With r2SCAN+rVV10 shifted to the HSE06 gap, we obtain for SbH₄PO₄F₆ (C2/c) a refractive index at 589 nm in a direction 40° from the a axis of 1.46, a real part of the refractive index for E ∥ b at 589 nm of 1.47 and a refractive index at 589 nm at 45° to the c axis of 1.47.
With r2SCAN shifted to the HSE06 gap, we obtain for GdNpO₅ (C2/c) a refractive index n_c at 589 nm of 2.11, a refractive index at 589 nm normal to the bc plane of 2.23 and a real part of the refractive index for E ∥ b at 589 nm of 2.30.
With r2SCAN+U shifted to the HSE06 gap, we obtain for Cs₂LiV₃F₁₂ (R3̄) an index of refraction at 589 nm for light polarized perpendicular to the c-axis of 1.53 and a refractive index n_c at 589 nm of 1.57.
Calculations on Y₄N₂S₃ (C2/c) with r2SCAN shifted to the HSE06 gap yield a refractive index along the a axis at 589 nm of 2.57, a real part of the refractive index for E ∥ b at 589 nm of 2.61 and a n(589 nm, E ⊥ ab) of 2.64.
With r2SCAN+rVV10 shifted to the HSE06 gap, we obtain for SrCaCdAs₂ (Cmc2₁) a refractive index along the a axis at 589 nm of 3.68, a real part of the refractive index for E ∥ b at 589 nm of 3.74 and a refractive index n_c at 589 nm of 3.46.
With r2SCAN+U shifted to the HSE06 gap, we obtain for vanadium(IV) oxide (Pbca) a refractive index along the a axis at 589 nm of 2.78, a real part of the refractive index for E ∥ b at 589 nm of 3.29 and a refractive index n_c at 589 nm of 3.31. Experimentally, VO2 (P21/c) has a refractive index of 2.51 (at 630 nm).
With r2SCAN shifted to the HSE06 gap, we obtain for BaAg(CO₃)₂ (C2/c) a refractive index at 589 nm normal to the bc plane of 1.10, a refractive index n_c at 589 nm of 1.70 and a real part of the refractive index for E ∥ b at 589 nm of 2.94.
Calculations on PtC₁₀N₂H₁₀Cl₄ (C2/m) with r2SCAN+rVV10 shifted to the HSE06 gap yield a refractive index at 589 nm in a direction 6° from the a axis of 1.73, a n (λ = 589 nm, E nearly ⊥ ab) of 2.22 and a real part of the refractive index for E ∥ b at 589 nm of 2.22.